K3SrCe2S6 [C2/m] by r²SCAN+rVV10 -> bulk over shear modulus 1.65, longitudinal sound speed 4.72 km/s, transverse sound speed 2.73 km/s, mean sound speed 3.03 km/s, Debye temperature 298 K, minimum lattice thermal conductivity 0.62 W/(m K)